{"formula": "Mo2PtSe2Te4", "sg": "P-6m2", "case": "+2% biaxial strain in the (0001) plane, other dimensions held", "xc": "rev-vdW-DF2", "density of states within about 0.2 eV of the Fermi level [states/eV per atom]": 0.391, "energy relative to the unstrained cell [meV/atom]": 7.415, "mean in-plane stress, positive in tension [GPa]": 2.462}